| compound | method | result |
|---|---|---|
| Cu3Au(111) coating on Co-ended cobalt monosilicide (111) (FeSi structure) | r2SCAN+rVV10 | work of interfacial separation per unit area 2.69 J/m^2; W_adh (upper limit 2 × metal surface energy) 2.69 J/m^2; Young's contact angle 49 °; metal–substrate distance 1.53 angstrom |
| cubic cadmium sulfide (111)A on Ge2As2Te5(0001) | r2SCAN+rVV10 | interface separation energy 0.40 J/m^2; shortest distance across the interface 3.14 angstrom; interfacial dipole energy 0.46 eV |